First-principles data

MS0 predicts that tetragonal Zr₃Ir₂Cu (P4/mmm) (with the lattice vectors of Zr₃Co₂Cu) has a N(E) within ~0.2 eV of E_F of 0.698 states/eV per atom.

DFT-PBEsol gives Ba2PtNiSe6 (Fm-3m) a compression modulus of 72 GPa.

DFT-PBEsol predicts that orthorhombic Ag₂Co₅Cu (Cmmm) has a N(E) within ~0.2 eV of E_F of 1.252 states/eV per atom, a spin polarization near the Fermi level of -76.59 %, a largest local magnetic moment (spin contribution) of 1.688 μB, a magnetocrystalline anisotropy energy (positive for an easy axis) of 0.094 meV atom⁻¹, an E_MCA/V (easy axis positive) of 1.242 MJ/m³ and a μ_orb of the most magnetic element of 0.108 μB.

PBEsol+DMFT predicts that Mn2Pt5Co (P3m1) (+1.5% biaxial strain in the (0001) plane) has a computed band gap E_g of 0.00 eV.

DFT-HSE06 predicts that tetragonal Cu₂MnHfS₄ (I-42m) (remark: doubtful: the result may have an error that comes from the set-up or the analysis) has an average electron effective mass of 0.61 m_e.

LDA+SOC predicts that Zr4VGe3 (I4/mcm) has a N(E) within ~0.4 eV of E_F of 0.756 states/eV per atom.

DFT-HSE06 gives tetragonal ordered Ga₀.₂Al₀.₈As (I-4m2) (+2% uniaxial deformation along [110]) a cell volume per atom of 23.0 Å³/atom.

PET-OMat-S (machine-learned potential) gives cubic NbRuCoGa (F-43m) a G_H of 61.01 GPa, a modulus of elasticity (Hill average) of 166.1 GPa, a stiffness matrix element C11 of 241.0 GPa, a stiffness matrix element C12 of 178.1 GPa, a stiffness matrix element C44 of 94.86 GPa and a ν (Hill average) of 0.361.

DFT-r2SCAN predicts that BaCuMnS3 (P21/m) has a magnetization M of 0.67 μB per atom.

HSE06+D3(BJ) predicts that monoclinic C₅H₈N₄O₄ (Cc) (P = 2 GPa) has a computed minimum direct energy gap of 4.844 eV and a m_h* (harmonic average over directions) of 2.836 m_e.

DFT-HSE06 predicts that orthorhombic Ba₄Au₂BiP (Pmmm) (sheared by +2.25% between the [001] and [010] axes) has a computed band gap E_g of 0.39 eV.

DFT (LDA) gives ScBi2AlGaN5 (Cm) an E_f of -0.50 eV atom⁻¹.

N12-SX gives Cd3Pb2Se5 (Imm2) a computed band gap E_g of 1.95 eV.

r2SCANh predicts that orthorhombic Sn₂MgO₃ (Pmn2₁) (+2% (001) biaxial strain) has a computed band gap E_g of 2.23 eV.

mBEEF gives Pt2Ti3Al5 (P4/mmm) a N(E) within ~0.2 eV of E_F of 0.406 states/eV per atom.

rVV10 predicts that monoclinic C₄H₆Te₄ (P2₁/c) has a cell volume per atom of 15.7 Å³/atom.